| crystal | space group | system | theory | result |
|---|---|---|---|---|
| tetragonal ZrGe5N8 | I-4, no. 82 | neutral missing Ge atom (site 1 of 2), 28-atom cell | DFT (r2SCAN) | net magnetic moment of the simulation cell (spin only) 4 μB; largest atomic spin magnetic moment 0.660 μB |
| Ba3Fe2PbO9 | P-3m1 | - | hybrid DFT (HSE06) | computed Eg 0.0 eV |
| Ge5Si3C2 | Imm2 | (010) surface, 3.6 Å film | HISS | computed Eg 0.0 eV |
| VRu3 | - | film with its surfaces parallel to the (111) planes, about 9 Å thick | DFT (LDA) | density of electronic states g(E) within roughly 0.2 eV on either side of the Fermi level 1.024 states/eV per atom |